DFT results

Zn3InAl5Se12 (C2); hybrid DFT (HSE06); computed minimum direct band gap 2.53 eV; computed band gap including spin-orbit coupling 2.45 eV